First-principles data

We ran r2SCAN on Sn3Ti6C4 [P-6m2, no. 187] and found that its calculated energy gap is 0.0 eV.
When TlDy15O25 [P1, no. 1] is calculated with HSE06 (remark: 4f levels left out), the calculated energy gap is 4.2 eV.
We ran HSE06 on BeZn3S4 [P-43m, no. 215] and found that its calculated energy gap is 4.1 eV.
When Ca7BeMn8Te8O48 [P1] is calculated with r2SCAN+U, the calculated energy gap is 2.4 eV.
When NaMg6AlGe3O14HF [P-1, no. 2] is calculated with HSE06, the calculated energy gap is 4.9 eV.
When CaBa2B2N4 [R-3m, no. 166] is calculated with HSE06, the calculated energy gap is 3.3 eV.
When zinc hexafluorozirconate (ZnZrF6) [R-3, no. 148] is calculated with HSE06, the calculated energy gap is 8.5 eV.
We ran HSE06 on SnScNaO4 [P21/c, no. 14] and found that its calculated energy gap is 4.6 eV.
When Nb2GeB2 [Pmmn] is calculated with r2SCAN, the calculated energy gap is 0.0 eV.
When Mg16Co3O19 [R-3] is calculated with HSE06, the calculated energy gap is 4.5 eV.
When Sr7Al4O12Te [P4/mmm] is calculated with DD-r2SCANH with spin-orbit coupling, the calculated energy gap is 2.3 eV.
We ran r2SCAN on Ga10Zn4Mo5Mg [I4/m, no. 87] and found that its calculated energy gap is 0.0 eV.
We ran HSE06 on Ag3SbO4 [P4122, no. 91] and found that its calculated energy gap is 1.1 eV.
When Ti3GeN2 [P63/mmc, no. 194] is calculated with r2SCAN, the calculated energy gap is 0.0 eV.
When cubic hafnium(IV) nitride is calculated with r2SCANh, the calculated energy gap is 2.0 eV. Experimentally, it has a band gap of 1.8 eV (cubic (c-Hf3N4)).
When garnet-type La3Sc2Ga3O12 is calculated with PBEsol, the calculated energy gap is 3.4 eV.